Calculated properties

In6GaSn2 (space group C2/m), (001) surface, 10.1 Å film by DFT-LDA -> density of states within about 0.2 eV of the Fermi level 0.357 states/eV per atom
tetragonal La1 Se1 Sn1 (space group P4/nmm, no. 129), (1 0 0) facet, slab thickness = 16.7 Å by DFT (PBEsol) (remark: doubtful) -> density of states within about 0.2 eV of the Fermi level 0.418 states/eV per atom